Calculated properties

Formula	Symmetry	Functional	Result
Ga4Ti7O20	C2/m	r2SCAN meta-GGA	negative of the reaction energy with solid Cu 0.00 eV per Cu atom; relative mass increase Δm/m0 for the first Cu uptake step 0.0 %
Ca4Bi2O(001) [I4/mmm]/BeS(110) [F-43m] heterojunction	-	r2SCAN+rVV10 with HSE06 band edges	valence-band edge of Ca4Bi2O above that of BeS 3.22 eV; conduction-band edge of Ca4Bi2O above that of BeS 0.0641 eV